{"formula": "Ba4AsO", "sg": "Cm", "xc": "r²SCAN+rVV10", "remark": "metallic, and in good metals electrons carry most of the heat", "Pugh's ductility index (B/G)": 1.98, "longitudinal acoustic velocity [km/s]": 2.40, "v_t [km/s]": 1.32, "Debye-averaged speed of sound [km/s]": 1.47, "T_Debye [K]": 123, "amorphous limit of the lattice thermal conductivity [W m⁻¹ K⁻¹]": 0.22}
{"formula": "NbCo4Ru", "sg": "F-43m, No. 216", "xc": "r2SCAN", "remark": "metallic, and in good metals electrons carry most of the heat", "Pugh's ductility index (B/G)": 2.33, "longitudinal acoustic velocity [km/s]": 6.13, "v_t [km/s]": 3.20, "Debye-averaged speed of sound [km/s]": 3.58, "T_Debye [K]": 461, "amorphous limit of the lattice thermal conductivity [W m⁻¹ K⁻¹]": 1.3}
{"formula": "La2MgRh4Sb3", "sg": "P-4m2, No. 115", "xc": "r2SCAN", "remark": "metallic, and in good metals electrons carry most of the heat", "Pugh's ductility index (B/G)": 3.64, "longitudinal acoustic velocity [km/s]": 4.38, "v_t [km/s]": 1.97, "Debye-averaged speed of sound [km/s]": 2.22, "T_Debye [K]": 238, "amorphous limit of the lattice thermal conductivity [W m⁻¹ K⁻¹]": 0.60}
{"formula": "CaCuBi", "sg": "P63/mmc, No. 194", "xc": "r²SCAN+rVV10", "Pugh's ductility index (B/G)": 1.55, "longitudinal acoustic velocity [km/s]": 3.72, "v_t [km/s]": 2.19, "Debye-averaged speed of sound [km/s]": 2.43, "T_Debye [K]": 249, "amorphous limit of the lattice thermal conductivity [W m⁻¹ K⁻¹]": 0.54}
{"formula": "Ta2Co3Si", "sg": "P63/mmc", "xc": "r2SCAN", "remark": "metallic, and in good metals electrons carry most of the heat", "Pugh's ductility index (B/G)": 1.97, "longitudinal acoustic velocity [km/s]": 5.96, "v_t [km/s]": 3.28, "Debye-averaged speed of sound [km/s]": 3.65, "T_Debye [K]": 469, "amorphous limit of the lattice thermal conductivity [W m⁻¹ K⁻¹]": 1.3}
{"formula": "Ag3ZnGaAl", "sg": "P21/m, No. 11", "xc": "r2SCAN", "remark": "metallic, and in good metals electrons carry most of the heat", "Pugh's ductility index (B/G)": 4.97, "longitudinal acoustic velocity [km/s]": 3.84, "v_t [km/s]": 1.53, "Debye-averaged speed of sound [km/s]": 1.73, "T_Debye [K]": 203, "amorphous limit of the lattice thermal conductivity [W m⁻¹ K⁻¹]": 0.60}
{"formula": "CoNi3Si4", "sg": "P21/m, No. 11", "xc": "r2SCAN", "remark": "metallic, and in good metals electrons carry most of the heat", "Pugh's ductility index (B/G)": 2.10, "longitudinal acoustic velocity [km/s]": 7.12, "v_t [km/s]": 3.84, "Debye-averaged speed of sound [km/s]": 4.29, "T_Debye [K]": 561, "amorphous limit of the lattice thermal conductivity [W m⁻¹ K⁻¹]": 1.6}
{"formula": "CuFeCr2O7", "sg": "P1, No. 1", "xc": "r²SCAN+U", "Pugh's ductility index (B/G)": 2.02, "longitudinal acoustic velocity [km/s]": 6.13, "v_t [km/s]": 3.35, "Debye-averaged speed of sound [km/s]": 3.73, "T_Debye [K]": 490, "amorphous limit of the lattice thermal conductivity [W m⁻¹ K⁻¹]": 1.4}
{"formula": "Rb2NaNbS4", "sg": "P-1, No. 2", "xc": "r²SCAN+rVV10", "Pugh's ductility index (B/G)": 1.94, "longitudinal acoustic velocity [km/s]": 3.44, "v_t [km/s]": 1.90, "Debye-averaged speed of sound [km/s]": 2.12, "T_Debye [K]": 205, "amorphous limit of the lattice thermal conductivity [W m⁻¹ K⁻¹]": 0.42}
{"formula": "Ta5Nb", "sg": "Cmmm, No. 65", "xc": "r2SCAN", "remark": "metallic, and in good metals electrons carry most of the heat", "Pugh's ductility index (B/G)": 3.24, "longitudinal acoustic velocity [km/s]": 4.28, "v_t [km/s]": 2.00, "Debye-averaged speed of sound [km/s]": 2.25, "T_Debye [K]": 256, "amorphous limit of the lattice thermal conductivity [W m⁻¹ K⁻¹]": 0.67}
{"formula": "Rb2SiAs2", "sg": "Ibam, No. 72", "xc": "r²SCAN+rVV10", "Pugh's ductility index (B/G)": 2.48, "longitudinal acoustic velocity [km/s]": 3.14, "v_t [km/s]": 1.61, "Debye-averaged speed of sound [km/s]": 1.80, "T_Debye [K]": 170, "amorphous limit of the lattice thermal conductivity [W m⁻¹ K⁻¹]": 0.35}
{"formula": "CaZn4Ge2", "sg": "P2/m, No. 10", "xc": "r2SCAN", "remark": "metallic, and in good metals electrons carry most of the heat", "Pugh's ductility index (B/G)": 2.42, "longitudinal acoustic velocity [km/s]": 4.32, "v_t [km/s]": 2.23, "Debye-averaged speed of sound [km/s]": 2.50, "T_Debye [K]": 285, "amorphous limit of the lattice thermal conductivity [W m⁻¹ K⁻¹]": 0.72}
{"formula": "Ca2Cu2Al", "sg": "Immm, No. 71", "xc": "r2SCAN", "remark": "metallic, and in good metals electrons carry most of the heat", "Pugh's ductility index (B/G)": 1.85, "longitudinal acoustic velocity [km/s]": 4.97, "v_t [km/s]": 2.79, "Debye-averaged speed of sound [km/s]": 3.10, "T_Debye [K]": 334, "amorphous limit of the lattice thermal conductivity [W m⁻¹ K⁻¹]": 0.77}
{"formula": "W2Rh3Ir3", "sg": "Amm2, No. 38", "xc": "r2SCAN", "remark": "metallic, and in good metals electrons carry most of the heat", "Pugh's ductility index (B/G)": 1.95, "longitudinal acoustic velocity [km/s]": 5.66, "v_t [km/s]": 3.13, "Debye-averaged speed of sound [km/s]": 3.48, "T_Debye [K]": 428, "amorphous limit of the lattice thermal conductivity [W m⁻¹ K⁻¹]": 1.1}
{"formula": "Mg5Au6", "sg": "Immm", "xc": "r2SCAN", "remark": "metallic, and in good metals electrons carry most of the heat", "Pugh's ductility index (B/G)": 3.43, "longitudinal acoustic velocity [km/s]": 3.36, "v_t [km/s]": 1.54, "Debye-averaged speed of sound [km/s]": 1.74, "T_Debye [K]": 197, "amorphous limit of the lattice thermal conductivity [W m⁻¹ K⁻¹]": 0.52}
{"formula": "Y3Rh2In4", "sg": "P-6", "xc": "r2SCAN", "remark": "metallic, and in good metals electrons carry most of the heat", "Pugh's ductility index (B/G)": 2.35, "longitudinal acoustic velocity [km/s]": 4.26, "v_t [km/s]": 2.22, "Debye-averaged speed of sound [km/s]": 2.48, "T_Debye [K]": 262, "amorphous limit of the lattice thermal conductivity [W m⁻¹ K⁻¹]": 0.61}